Simulation summary

Within transition-state theory on rev-vdW-DF2//r2SCAN+rVV10, the reaction O-H* + Ru(EtCp)(dmpd) → O-Ru(EtCp)* + Hdmpd (Ru(EtCp)(dmpd) = (2,4-dimethylpentadienyl)(ethylcyclopentadienyl)ruthenium) on amorphous TiO2 with 4.1 OH per nm² (1.46 nm² cell, gas at 10 Pa) (remark: this method missed its lab check on sticking probabilities; a lower path may exist; one patch of a glass that a learned potential made) is found to have an activation energy for reaction out of the adsorbed state from the Arrhenius equation at 250 °C of 0.81 eV, a log10(k/s⁻¹) from the adsorbed state at 250 °C of 4.0, a lg(k$_{rev}$/s⁻¹), T = 250 °C of 6.9 and a log10 of the forward rate per site in s⁻¹ at 250 °C, ignoring the reverse reaction of 1.2.
Within transition-state theory on r2SCAN+rVV10, the reaction Si-H* + SiMe3(NMe2) → Si-NMe2* + SiHMe3 (SiMe3(NMe2) = (dimethylamino)trimethylsilane) on β-phase Si$_{3}$N$_{4}$ (0001) facet with areal densities [Si-H] = 6.0 nm⁻² and [NH] = 6.0 nm⁻² (1.50 nm² periodic slab, gas held at 10 Pa) (remark: this method missed its lab check on sticking probabilities; with estimated vibrations) is found to have an activation energy for reaction out of the adsorbed state from the Arrhenius equation at 250 °C of 2.18 eV, a log10 of the attempt frequency for reaction from the adsorbed state in s⁻¹ at 250 °C of 10.3, a log10(k/s⁻¹) from the adsorbed state at 250 °C of -10.7, a lg(k$_{rev}$/s⁻¹), T = 250 °C of -8.1 and a log10 γ (γ = reaction probability per collision) at 250 °C of -23.9.